Simulation summary

formula, space group, system, functional, remark, result
Sm2ScCoNiSi3, Cmc21, -, r²SCAN, -, calculated density 6.21 g/cm³; DOS at EF 0.554 per eV per atom
Hf₃WN₆, P1, nonmagnetic calculation, r²SCAN, -, cell volume per atom 12 Å³/atom
(111) MoFe₃Al₆Si₂ surface, P4/mmm, -, r²SCAN, -, surface energy σ 1.8 J/m2
Ti₃AlP₄, R3̄m, -, r²SCAN+rVV10, -, heat of formation -1.0 eV per atom
LaMo₂Al₂₀, Fd3̄m, -, r²SCAN, -, G 60.7 GPa; elastic modulus 152 GPa
CaGa₂As₂, R3̄m, -, r²SCAN+rVV10, -, magnetic moment 0.0 μ_B/atom
Na₂RuF₆, P4₂/mnm, -, r²SCAN, -, heat of formation -2.5 eV per atom
ordered In₀.₃₇₅Al₀.₆₂₅As, P4̄, -, HSE, -, cell volume per atom 25 Å³/atom
Na₅RuO₄, C2/m, -, r²SCAN, -, heat of formation -1.4 eV per atom
GdZn3O4, P3, -, r²SCAN, the magnetic order is undecided, "maximum on-site magnetic moment 6.84 μ_B; Js 0.09 T; absolute value of the spin polarization at EF 4 %; lowest energy among non-FM spin configurations, referenced to FM -4 meV per magnetic atom"
cubic CoSe2, Pa-3, -, the RPA on formation and cohesion (on r²SCAN's orbitals), -, cohesive energy E_coh from ACFDT-RPA 3.30 eV per atom
BiIr2O7, Imm2, -, r²SCAN+rVV10, -, heat of formation -0.8 eV per atom